Simulation summary

Q: What does DFT (r2SCAN) give for trigonal ZrMoCN [P31m]?
A: The phonon-limited resistivity at 300 K is 142.4 μΩ cm.

Task: estimate the DFT (PBEsol) result for tetragonal CaZnGe [P4/nmm].
Answer: phonon-limited resistivity at 300 K 52.0 μΩ cm

Task: estimate the DFT (r2SCAN) result for hexagonal ordered TaAs<sub>0.4</sub>P<sub>0.6</sub> [P-6m2] (remark: doubtful).
Answer: phonon-limited resistivity at 300 K 23.4 μΩ cm

Q: What does DFT (r2SCAN) give for trigonal ordered W<sub>0.5</sub>Mo<sub>0.5</sub>Al<sub>5</sub> [P312]?
A: The phonon-limited resistivity at 300 K is 11.6 μΩ cm.

Q: What does DFT (PBEsol) give for tetragonal Sc<sub>3</sub>Ru<sub>2</sub>Al [P4/mmm]?
A: The phonon-limited resistivity at 300 K is 9.8 μΩ cm.

Q: What does DFT (r2SCAN) give for YCu2Si [P63/mmc]?
A: The phonon-limited resistivity at 300 K is 26.1 μΩ cm.

Q: What does DFT (PBEsol) give for TiMoRu3Co3 [P-4m2]?
A: The phonon-limited resistivity at 300 K is 19.3 μΩ cm.

Task: estimate the DFT (r2SCAN) result for rhombohedral CaPdLiZn [R3m].
Answer: phonon-limited resistivity at 300 K 21.9 μΩ cm

Task: estimate the DFT (PBEsol) result for tetragonal La<sub>2</sub>N [P4/mmm].
Answer: phonon-limited resistivity at 300 K 36.2 μΩ cm

Task: estimate the DFT (r2SCAN) result for tetragonal Mo<sub>2</sub>H [I4<sub>1</sub>/amd] (using the V<sub>2</sub>H cell parameters).
Answer: phonon-limited resistivity at 300 K 42.0 μΩ cm

Task: estimate the DFT (r2SCAN) result for orthorhombic Hf<sub>2</sub>TaMo<sub>3</sub> [Cmm2].
Answer: phonon-limited resistivity at 300 K 28.0 μΩ cm

As measured, Au0.5Pt0.5 (alloy) has a resistivity of 43.5 μΩ cm (quenched single-phase solid solution, approximate maximum near 50% Au).
Task: estimate the DFT (r2SCAN) result for rhombohedral PtAu [R-3m].
Answer: phonon-limited resistivity at 300 K 4.0 μΩ cm

Task: estimate the DFT (PBEsol) result for HfZnAl2 [P4/mmm].
Answer: phonon-limited resistivity at 300 K 6.3 μΩ cm

Q: What does DFT (r2SCAN) give for trigonal Hf<sub>2</sub>O [P-3m1] (using the Ti<sub>2</sub>O cell parameters)?
A: The phonon-limited resistivity at 300 K is 13.0 μΩ cm.

Task: estimate the DFT (r2SCAN) result for tetragonal TaAg [P4/mmm].
Answer: phonon-limited resistivity at 300 K 15.7 μΩ cm

Q: What does DFT (r2SCAN) give for hexagonal CdTi<sub>4</sub>SnC<sub>2</sub> [P-6m2]?
A: The phonon-limited resistivity at 300 K is 16.9 μΩ cm.

Task: estimate the DFT (PBEsol) result for hexagonal Pd<sub>3</sub>Pt<sub>3</sub>GeSi<sub>2</sub> [P-6].
Answer: phonon-limited resistivity at 300 K 22.8 μΩ cm

Task: estimate the DFT (r2SCAN) result for tetragonal ordered Sr<sub>0.5</sub>Ca<sub>0.5</sub>Ag [P4/mmm].
Answer: phonon-limited resistivity at 300 K 14.7 μΩ cm

Task: estimate the DFT (PBEsol) result for orthorhombic Ti<sub>2</sub>CuAl<sub>3</sub> [Cmmm].
Answer: phonon-limited resistivity at 300 K 19.7 μΩ cm

Q: What does DFT (PBEsol) give for ScCu4Ga [Cmmm]?
A: The phonon-limited resistivity at 300 K is 14.0 μΩ cm.

Task: estimate the DFT (PBEsol) result for hexagonal TaMoInC [P-6m2].
Answer: phonon-limited resistivity at 300 K 31.7 μΩ cm

Experimentally, ZrSi (B27, Pnma) has a resistivity of 49.4 μΩ cm.
Q: What does DFT (PBEsol) give for cubic ZrSi [Fm-3m]?
A: The phonon-limited resistivity at 300 K is 33.2 μΩ cm.

Q: What does DFT (r2SCAN) give for trigonal La<sub>2</sub>Zn<sub>3</sub> [P-3m1] (using the Sr<sub>2</sub>Zn<sub>3</sub> cell parameters)?
A: The phonon-limited resistivity at 300 K is 76.3 μΩ cm.

Task: estimate the DFT (PBEsol) result for tetragonal SrNi<sub>2</sub>Ge<sub>2</sub> [I4/mmm].
Answer: phonon-limited resistivity at 300 K 29.2 μΩ cm